Computed values

When the (102) surface of Ho2RuPt (P4/mmm) is calculated with RPBE, the H adsorption energy (RPBE) is -1.02 eV, the N adsorption energy (RPBE) is -1.10 eV and the hydrogen adsorption energy minus nitrogen adsorption energy calculated with the RPBE functional is 0.08 eV.
When the (001) surface plane of Th2Ge (I4/mcm) is calculated with r2SCAN, the surface energy γ is 1.34 J/m2.
We ran r2SCAN on KLuO2 (R-3m) and found that its ρ is 6.72 g/cm^3, its signed distance to the hull of all other phases (positive above) is -166 meV atom⁻¹ and its crystal binding energy relative to isolated atoms is 5.73 eV/atom.
We ran our DFT code (PBEsol) on In2O3: In2O3 with 2 Ga, 1 O and 1 Si added, and 3 In removed, in charge state −1, structure c34d07 and found that its energy relative to the starting structure is 0.29 eV.
We ran r2SCAN on SmNi4Sb (Cmmm) and found that its mean atomic volume is 15.2 A^3/atom.
When the (100) surface plane of B1 LuN is calculated with r2SCAN, the ionization potential is 3.28 eV.
When BaIrB2 (Amm2) is calculated with r2SCAN, the mean atomic volume is 19.2 A^3/atom.
We ran r2SCAN on LaOs2RhB2 (Cmmm) and found that its E_form is -0.46 eV/atom.
When CsK2BN2 (I4/mmm) is calculated with r2SCAN, the ρ is 3.28 g/cm^3, the signed distance to the hull of all other phases (positive above) is -15 meV atom⁻¹ and the crystal binding energy relative to isolated atoms is 3.59 eV/atom.
When CeAsH (P6_3/mmc) is calculated with HSE06, the computed minimum direct energy gap is 0.84 eV.
We ran our DFT code (PBEsol) on Si: the Si(001) surface with 1 C, 1 O and 2 H added, and 1 Si removed, structure 3388bb and found that its energy relative to the starting structure is -0.38 eV.
When P-doped (10^17.85 cm⁻³) MoS2 alloyed with 15% WS2 and grown at 650 °C with an anion share of 0.62 is calculated with our DFT code (r2SCAN), the log10 of the free hole concentration p in cm⁻³ is 17.44, the log₁₀(solubility/cm⁻³) is 17.88 and the supersaturation expressed as a chemical potential difference is -0.00809 eV.
When Sr2AlNbO6 (Fm-3m) is calculated with r2SCAN, the high-frequency dielectric constant ε∞ (r2SCAN) is 4.24.
We ran r2SCAN on Na3BaAcO4 (P1) and found that its magnetization M is 0.00 μB per atom.
When AuAlI4 (I-4) is calculated with r2SCAN+rVV10, the E_form is -0.47 eV/atom.
We ran r2SCAN on the (110) surface plane of CaIn (Pm-3m) and found that its surface energy γ is 0.69 J/m2.
When the (010) surface plane of CeOs2RhB2 (Cmmm) (alternative termination) is calculated with r2SCAN, the surface energy γ is 2.22 J/m2.
We ran VASP (PBE) on InP (1.55 µm, 1e15 cm⁻³ doping) and found that its V_(BR) is 51.4 V, its base-10 logarithm of the tunnel current density at breakdown is 1.00 A/cm², its electron ionization threshold Eth is 2.79 eV and its drift velocity of electrons at the breakdown electric field is 0.644 10⁷ cm/s.
We ran r2SCAN on the (001) surface plane of BaPtP (P2_1/c) and found that its surface energy γ is 0.70 J/m2.
We ran HSE06 on Cs2PdI2Cl4 (I4/mmm) and found that its computed minimum direct energy gap is 1.70 eV.
We ran PBE on the (311) surface plane of LaIr2 (Fd-3m) and found that its surface energy γ is 1.64 J/m2.
We ran our DFT code (LDA) on ⅔ CN + ⅓ P on the C face of 3C-SiC(111) at +2.5% strain and found that its energy of grafting is 0.0377 eV per site, its ionization potential (IP) is 10.2 eV and its vacuum level relative to the conduction band minimum is 9.04 eV.
When LiMoO2 (C2/m) is calculated with r2SCAN+U, the ρ is 5.49 g/cm^3 and the signed distance to the hull of all other phases (positive above) is -36 meV atom⁻¹.
We ran LDA on the (311) surface plane of RbSrPd4 (F-43m) and found that its surface energy γ is 1.13 J/m2.
When Ba2MgSn2 (Cmcm) is calculated with r2SCAN, the mean atomic volume is 36.0 A^3/atom.
When alpha-TiNI (Pmmn) is calculated with vdW-DF3-opt2, the E_form is -1.28 eV/atom.
We ran r2SCAN+rVV10 on the (331) surface of LiSc2Ru (Fm-3m) and found that its surface energy γ is 1.56 J/m2.
When the (111) surface of Mo3Be (Pm-3n) is calculated with r2SCAN, the surface energy γ is 2.94 J/m2.
When the Ba–O center in Ga20In16N36 (layer thickness 10 nm) is calculated with VASP (PBE+U), the defect level position above Ev is 0.5839 eV and the common logarithm of the IQE at 10 amperes per square centimeter is 1.89 %.
When ScZrPo2Te2 (P2/m) is calculated with r2SCAN+rVV10, the ρ is 7.05 g/cm^3, the crystal binding energy relative to isolated atoms is 4.30 eV/atom and the Fermi-level density of states is 0.351 per eV per atom.
When LaAuBi (F-43m) is calculated with r2SCAN, the mean atomic volume is 30.1 A^3/atom.
We ran r2SCAN+rVV10 on Y2CuO2I3 (P4/nmm) and found that its E_form is -2.32 eV/atom.